DFT results

amorphous oxide with a metal composition of In:Ga:Zn = 1:3:2, In atom (bonded to 6 O at 2.11 to 2.41 Å), defect-free, melt-quenched sample 5 by HSE06 on r2SCAN geometries (remark: such values missed their lab check, which had only other elements; a learned potential made the glass) => ¹¹⁵In NQCC (C_Q) 225 MHz
amorphous oxide with a metal composition of In:Ga:Zn = 3:1:2, In atom (bonded to 6 O; 2.61 Å from the defect) at an O vacancy holding two H (charge +2; as one H on metal and a hydroxyl; the missing O was bonded to 1 In, 1 Ga and 2 Zn; nearest metals Zn at 1.7 Å, Ga at 2.0 Å, Zn at 2.1 Å, In at 3.0 Å and Ga at 3.4 Å) by HSE06 on r2SCAN geometries (remark: such values missed their lab check, which had only other elements; a learned potential made the glass; includes a lasting rearrangement of the glass) => ¹¹⁵In NQCC (C_Q) 303 MHz
amorphous oxide with a metal composition of In:Ga:Zn = 4:2:3, In atom (bonded to 6 O; 3.48 Å from the defect) at interstitial H (charge -1; as a hydroxyl; nearest metals Zn at 2.6 Å, In at 2.6 Å, In at 2.7 Å, Ga at 2.8 Å and Ga at 3.1 Å) by HSE06 on r2SCAN geometries (remark: such values missed their lab check, which had only other elements; a learned potential made the glass; it may ionize in a larger cell; metals trap two of the electrons, and in HSE06 such forms are almost never as stable as charge +1) => ¹¹⁵In NQCC (C_Q) -301 MHz
low-density amorphous structure of InGaZnO4 at 5.24 grams per cubic centimetre, In atom (bonded to 5 O; 3.84 Å from the defect) at an O vacancy (charge +2; the missing O was bonded to 2 Ga and 1 Zn; nearest metals Zn at 1.7 Å, Ga at 2.6 Å, Ga at 2.8 Å, Ga at 3.6 Å and Ga at 3.7 Å) by LAK on r2SCAN geometries (remark: such values missed their lab check, which had only other elements; a learned potential made the glass; includes a lasting rearrangement of the glass) => ¹¹⁵In NQCC (C_Q) 267 MHz
In-Ga-O in the amorphous phase (In:Ga at. ratio 1:1), In atom (bonded to 5 O; 3.50 Å from the defect) at an O vacancy holding two H (charge +2; as one H on metal and a hydroxyl; the missing O was bonded to 1 In and 2 Ga; nearest metals Ga at 1.8 Å, Ga at 1.9 Å, In at 2.4 Å, Ga at 3.4 Å and In at 3.8 Å) by r²SCAN (remark: such values missed their lab check, which had only other elements; a learned potential made the glass) => ¹¹⁵In NQCC (C_Q) -151 MHz, electric field gradient asymmetry parameter 0.77
amorphous oxide with a metal composition of In:Ga:Zn = 2:1:1, In atom (bonded to 5 O at 2.09 to 2.16 Å), defect-free, melt-quenched sample 7 by r²SCAN (remark: such values missed their lab check, which had only other elements; a learned potential made the glass) => ¹¹⁵In NQCC (C_Q) 175 MHz, electric field gradient asymmetry parameter 0.38
In-Zn-O in the amorphous phase (In:Zn at. ratio 1:1), In atom (bonded to 5 O at 2.05 to 2.59 Å), defect-free, melt-quenched sample 2 by r2SCAN with semicore states (remark: such values missed their lab check, which had only other elements; a learned potential made the glass) => ¹¹⁵In NQCC (C_Q) -224 MHz
amorphous oxide with a metal composition of In:Ga:Zn = 10:1:1, In atom (bonded to 5 O at 2.01 to 2.30 Å), defect-free, melt-quenched sample 3 by r2SCAN with semicore states (remark: such values missed their lab check, which had only other elements; a learned potential made the glass) => ¹¹⁵In NQCC (C_Q) -344 MHz
In2O3 (amorphous), In atom (bonded to 6 O; 3.78 Å from the defect) at an O vacancy holding two H (charge 0; as two H on metals; the missing O was bonded to 4 In; nearest metals In at 2.1 Å, In at 2.4 Å, In at 2.7 Å, In at 2.8 Å and In at 3.5 Å) by LAK on r2SCAN geometries (remark: such values missed their lab check, which had only other elements; a learned potential made the glass; includes a lasting rearrangement of the glass) => ¹¹⁵In NQCC (C_Q) 161 MHz
amorphous In-Ga oxide (In:Ga = 3:1), In atom (bonded to 6 O; 3.01 Å from the defect) at interstitial H (charge -1; as a hydroxyl; nearest metals Ga at 2.4 Å, Ga at 2.5 Å, In at 2.7 Å, Ga at 2.8 Å and In at 3.0 Å) by r²SCAN (remark: such values missed their lab check, which had only other elements; a learned potential made the glass; it may ionize in a larger cell; metals trap two of the electrons, and in HSE06 such forms are almost never as stable as charge +1; includes a lasting rearrangement of the glass) => ¹¹⁵In NQCC (C_Q) 215 MHz, electric field gradient asymmetry parameter 0.66
amorphous oxide with a metal composition of In:Ga:Zn = 1:1:2, In atom (bonded to 6 O; 3.44 Å from the defect) at interstitial H (charge +1; as a hydroxyl; nearest metals Zn at 2.3 Å, Zn at 2.5 Å, Ga at 2.5 Å, In at 2.9 Å and Ga at 3.0 Å) by r²SCAN (remark: such values missed their lab check, which had only other elements; a learned potential made the glass) => ¹¹⁵In NQCC (C_Q) -174 MHz, electric field gradient asymmetry parameter 0.39
In-Ga-O in the amorphous phase (In:Ga at. ratio 1:2), In atom (bonded to 5 O; 3.79 Å from the defect) at interstitial H (charge +1; as a hydroxyl; nearest metals Ga at 2.4 Å, In at 2.5 Å, Ga at 2.6 Å, In at 2.7 Å and Ga at 2.8 Å) by LAK on r2SCAN geometries (remark: such values missed their lab check, which had only other elements; a learned potential made the glass) => ¹¹⁵In NQCC (C_Q) -273 MHz
amorphous oxide with a metal composition of In:Ga:Zn = 5:1:6, In atom (bonded to 4 O; 2.20 Å from the defect) at an O vacancy (charge +2; the missing O was bonded to 2 In and 2 Zn; nearest metals In at 2.2 Å, Zn at 2.2 Å, Zn at 2.2 Å, In at 2.3 Å and Zn at 3.6 Å) by LAK on r2SCAN geometries (remark: such values missed their lab check, which had only other elements; a learned potential made the glass; includes a lasting rearrangement of the glass) => ¹¹⁵In NQCC (C_Q) -317 MHz
amorphous In-Ga oxide (In:Ga = 2:1), In atom (bonded to 6 O at 2.16 to 2.31 Å), defect-free, quenched sample 1 by LAK on r2SCAN geometries (remark: such values missed their lab check, which had only other elements; a learned potential made the glass) => ¹¹⁵In NQCC (C_Q) -93 MHz
amorphous oxide with a metal composition of In:Ga:Zn = 2:2:1, In atom (bonded to 6 O; 3.38 Å from the defect) at interstitial H (charge -1; as a hydroxyl; nearest metals Ga at 2.3 Å, In at 2.6 Å, In at 2.7 Å, Ga at 2.7 Å and In at 2.9 Å) by LAK on r2SCAN geometries (remark: such values missed their lab check, which had only other elements; a learned potential made the glass; the structure isn't a minimum in HSE06; metals trap two of the electrons, and in HSE06 such forms are almost never as stable as charge +1) => ¹¹⁵In NQCC (C_Q) 147 MHz
amorphous In-Ga-Zn oxide (In:Ga:Zn = 5:1:3), In atom (bonded to 5 O at 2.08 to 2.13 Å), defect-free, quenched sample 4 by r²SCAN (remark: such values missed their lab check, which had only other elements; a learned potential made the glass) => ¹¹⁵In NQCC (C_Q) 174 MHz, electric field gradient asymmetry parameter 0.83